Simulation summary

Formula; Space group; Case; Method; Remark; Electron affinity [eV]
niobium oxydibromide (NbOBr₂); P1̄; sheet, 2-layer stack; HSE06+D3(BJ); -; 4.60
perovskite cadmium metastannate(100) surface; -; t_film = 11.2 Å; HSE03; -; 4.89
ordered InTe₀.₂₅Se₀.₃₇₅S₀.₃₇₅; -; neutral antisite selenium on the indium sublattice (Se_In) (site 7 of 8) in a sheet, simulation box of 32 atoms; DFT (PBEsol); doubtful: the cell, or its vacuum, may be too small for this result; 4.73
Mg2 S2 Se1 Zn1(110) surface; Cmc2₁; t_film = 18.0 Å; DFT-LDA; -; 3.73